Calculated properties

* alpha-SnO, under biaxial strain of +2.4% in the (001) plane, other dimensions fixed: PBE+D3(BJ) average nearest-neighbor distance ⟨d_NN⟩ 2.269 Å, min. O–1NN distance 2.269 Å, distance from oxygen to the furthest atom in its first coordination sphere 2.269 Å